Simulation summary

Ag₂CuAl (P4mm); DFT-PBEsol; density of states N(E) averaged over approximately EF ± 0.2 eV: 0.253 states/eV per atom; average Fermi velocity: 10.39 10⁵ m/s; modulus of rigidity (Hill average): 37.21 GPa; Hill-averaged Young's modulus: 101.5 GPa; elastic stiffness c11: 150.6 GPa; elastic stiffness c12: 110.3 GPa
BaAuIn₂Si (I4mm); mBEEF; density of states N(E) averaged over approximately EF ± 0.2 eV: 0.315 states/eV per atom
Ti6AuGa5 (Immm), (001) surface, 11.8 Å film; hybrid DFT (HSE06); calculated band gap: 0.00 eV
Zr₈N₂O₃ (C2/m); DFT-PBEsol; ΔHf: -1.89 eV per atom
AuGa(101̄0) (P6₃/mmc), 10.0 Å film; r²SCAN+SOC; work function φ: 4.29 eV
MgNiO3 (R-3), (0001) surface, 13.5 Å film; HISS; EA: 5.47 eV
PtAl₃ (Pnma); AM05 (remark: doubtful); density of states N(E) averaged over approximately EF ± 0.4 eV: 0.242 states/eV per atom
CrPd₂Au₆(001) (C2/m), 12.1 Å film; DFT (r2SCAN) (remark: not the ground state); average nearest-neighbor distance: 2.799 Å; z_max − z_min of the slab's atomic positions: 10.16 Å; shortest interatomic distance: 2.759 Å